GW (G₀W₀@r²SCAN) run on Li3As (P63/mmc) finished: calculated band gap = 1.8 eV
PBE run on LiI (Fddd) finished: net spin moment = 0.0 μB/atom